Simulation summary

Li1 Na1 S4 Y2 in Imma, orthorhombic
functional: r2SCAN meta-GGA
number of electrons in occupied 4d states per Y atom: 1.8
number of electrons in occupied 3p states per S atom: 4.9
DOS-weighted average of E − E_VBM over occupied S 3p states: -1.56 eV

Cd2 Ga1 Pt3 in R-3m, rhombohedral
functional: r2SCAN meta-GGA
number of electrons in occupied 5d states per Pt atom: 9.2
DOS-weighted average of E − EF over occupied Pt 5d states: -3.19 eV
number of electrons in occupied 4d states per Cd atom: 10
DOS-weighted average of E − EF over occupied Cd 4d states: -8.96 eV
number of electrons in occupied 4s states per Ga atom: 1.3
DOS-weighted average of E − EF over occupied Ga 4s states: -7.21 eV